Simulation summary

At the GGA-PBEsol level, a (0001) slab of zirconium niobium iron silicide ZrNb2Fe4Si (R3m, no. 160) shows a surface energy of 2.70 J/m².
At the r2SCAN+rVV10 level, a (11-20) slab of indium selenide InSe (R-3, no. 148) shows a surface energy of 0.36 J/m².